Simulation summary

crystal & symmetry & case & theory & remark & E$_{f}$ [eV] \\
\hline
MgHg$_{4}$SeTe$_{4}$ & Imm2 & neutral Te vacancy (site 3 of 4), 30-atom simulation cell, with respect to the elemental phases & DFT-r2SCAN & - & 1.8 \\
SrMgAgAl2 & Imm2 & neutral Mg-on-Sr antisite, 25-atom cell, from the pure elements & rev-vdW-DF2 & doubtful: it includes the strain energy of another functional's geometry & 1.7 \\
Ba$_{2}$Pd$_{4}$SnSb$_{3}$ & P$\bar{4}$m2 & neutral Sb vacancy (5-fold site), 30-atom simulation cell, with respect to the elemental phases & r2SCAN+SOC & doubtful: it includes the strain energy of another functional's geometry & 2.2 \\
Cs$_{2}$ZnF$_{5}$ & P4/mmm & neutral F vacancy (6-fold site), 32-atom simulation cell, with respect to the elemental phases & DFT (LDA) & - & 1.0 \\
Ba2MgSeO6 & Fm-3m & neutral H interstitial, 40-atom cell, from the pure elements & r2SCAN+D3(BJ) & - & 0.4 \\
MgZn$_{5}$S$_{5}$Te & P3m1 & neutral S-on-Te antisite defect, 48-atom simulation cell, with respect to the elemental phases & DFT-r2SCAN & - & -1.4 \\
La$_{4}$PdAg$_{3}$ & Pmm2 & neutral La vacancy (next to 6 Ag and 1 Pd), 32-atom simulation cell, with respect to the elemental phases & r2SCAN+SOC & doubtful: it includes the strain energy of another functional's geometry & 2.1 \\
In$_{3}$Ga$_{2}$Al$_{3}$P$_{8}$ & Pm & neutral P-on-Ga antisite defect (site 1 of 2), 32-atom simulation cell, with respect to the elemental phases & DFT-r2SCAN & - & 2.8 \\
Nb$_{12}$PtSn$_{3}$ & Pmmm & neutral Sn vacancy (site 1 of 2), 32-atom simulation cell, with respect to the elemental phases & r2SCAN+SOC & - & 4.7 \\
In$_{7}$P$_{2}$Sb$_{5}$ & Cm & neutral P vacancy (site 2 of 2), 42-atom simulation cell, with respect to the elemental phases & SevenNet-l3i5 (machine-learned potential) & - & 1.2 \\
Mg2Ir5ZnB2 & P4/mbm & neutral B-on-Mg antisite, 40-atom cell, from the pure elements & DFT-PBEsol & doubtful & 3.1 \\
InGa$_{2}$N$_{2}$As & Imm2 & neutral As vacancy, 30-atom simulation cell, with respect to the elemental phases & DFT (LDA) & doubtful: it includes the strain energy of another functional's geometry & -0.9 \\